| formula | symmetry | system | theory | remark | electron affinity (EA) [eV] |
|---|---|---|---|---|---|
| iron tetraphosphide (FeP4) | - | film, in (110) orientation,, thickness ≈ 9 Å, Sb substituted for the outermost P | DFT (LDA) | - | 4.1 |
| Ge3N4O3Y2 | - | film, in (100) orientation,, thickness ≈ 8 Å, indices referred to the ordered cell, Sb substituted for the outermost N | DFT (LDA) | - | 4.0 |
| (010)-oriented NbO5V surface | P2_1/m, No. 11 | film 9.2 angstroms in thickness | r²SCAN+D3(BJ) | - | 5.2 |
| Pb2STe | R3m | (11-20) surface, 6.4 Å film | DFT-PBEsol | - | 3.7 |
| YAgSe2 | P212121 | (001) surface, 20.4 Å film | EV93 | - | 3.9 |
| (010)-oriented CaPb2Te3 surface | Immm, No. 71 | film 6.4 angstroms in thickness | DFT-PBEsol | - | 3.1 |
| carbon nitride imide (HC2N3) | - | (110) face, film 11.6 angstroms in thickness | optB86b-vdW | - | 3.7 |
| InCrS3 | - | neutral Cr-on-In antisite in a sheet, 20-atom cell | DFT (LDA) | doubtful | 5.5 |
| O4PtSn | C2/m, No. 12 | 2D sheet, 1L nanosheet | DFT (LDA) | - | 5.7 |
| (101)-oriented AgFPbSe surface | P4/nmm, No. 129 | film 11.2 angstroms in thickness | DFT-HSE06 | - | 3.7 |
| SrPdTe | I41md | (110) surface, 14.1 Å film | DFT-HSE06 | - | 3.0 |
| niobium oxide arsenate (NbAsO5) | P4/n, No. 85 | (100) face, film 13.2 angstroms in thickness | HSE12+SOC | - | 4.8 |
| cesium strontium bromide (CsSrBr3) | R3c, No. 161 | (11-20) face, film 12.5 angstroms in thickness | HSEsol | - | 2.1 |
| manganese gallate (MnGa2O4) | C2/m, No. 12 | (110) face, film 11.5 angstroms in thickness | DFT-HSE06 | not the ground state | 3.4 |
| (11-20)-oriented B3InN4 surface | P3m1, No. 156 | film 6.9 angstroms in thickness | WC | - | 4.4 |
| (010)-oriented Ag2BaTe2 surface | Pnma, No. 62 | film 4.6 angstroms in thickness | mBEEF | - | 3.1 |